Crystal, Space group, Theory, Absorption cross section per unit volume of a small sphere in water from 400 to 700 nm [μm²/μm³], Absorption cross section per unit volume of a small sphere in water from 700 to 1350 nm [μm²/μm³]
MgZr2Pd3, P4/mmm, r²SCAN, 27, 4.5
AlCu8Zn2, C2/m, r²SCAN, 27, 0.72
Al3AuRh2Zr3, P-62m, r²SCAN, 13, 3.4
B2RuTb, Pnma, r²SCAN, 13, 4.5
SSe2Ta, Cmcm, r2SCAN+rVV10, 11, 9.8
BMg, Fmmm, r²SCAN, 29, 4.3
Ir3Si2Sr, Imma, r²SCAN, 19, 5.1
PdSe4Sn, P2/m, r2SCAN+rVV10, 17, 3.1
LaPdPtZn2, Imm2, r²SCAN, 20, 5.1
LaNNi2P, Cmcm, r²SCAN, 21, 8.2
Y3Ga2Ge3, I4cm, r²SCAN, 13, 4.4
BMgPd3, C2, r²SCAN, 19, 5.2